Crystal  Case  Theory  Remark  Lower limit of log10 of the uptake rate on Ru(0001) over that on SiOCH (150 °C)  Upper limit of log10 of the uptake rate on Ru(0001) over that on SiOCH (150 °C)
bare Ru(0001) surface versus a methylated amorphous SiO2 surface used to model SiOCH, with 2.8 Si-CH3 and 1.4 OH per nm²  initial uptake of bis(ethylcyclopentadienyl)ruthenium after the inhibitor acetylacetone (enol) (100 Pa; a full layer wherever it stays), at 10 Pa precursor  transition-state theory on r²SCAN+rVV10 (no better than guessing on published processes)  this method missed its lab check on sticking probabilities; first steps on ideal surfaces, not a film's selectivity; one patch of a glass that a learned potential made; the limits are for a further step that takes 1 s or no time; the slab may have a lower form; this approach missed its lab check on selectivity; uptake on Ru(0001) is rough; uptake on SiOCH may be too high  15.7  19.6